Simulation summary

At the RPBE level, Ca diffusion along the Σ11 (113)[1-10] symmetric tilt grain boundary in fcc Rh (remark: the same calculation in r2SCAN missed its lab check) shows an E$_{m}$ of the substitutional Ca–Rh vacancy pair along [1-10] of 2.44 eV and an E$_{m}$ of the substitutional Ca–Rh vacancy pair along [33-2] of 2.89 eV.